Computed values

Q: What does LAK on r²SCAN geometries give for an O atom (bonded to 2 Ga and 1 Zn; 2.90 Å from the defect) at an O vacancy holding two H (charge 0; as two H on metals; the missing O was bonded to 2 Ga and 1 Zn; nearest metals Zn at 1.7 Å, Ga at 2.0 Å, Ga at 2.7 Å, Zn at 2.8 Å and Zn at 3.5 Å) in low-density amorphous InGaZnO$_{4}$ (5.24 g/cm³) (remark: such values missed their lab check; a learned potential made the glass; includes a lasting rearrangement of the glass)?
A: The ¹⁷O quadrupole coupling C_Q (eQV_zz/h) is -4.70 MHz.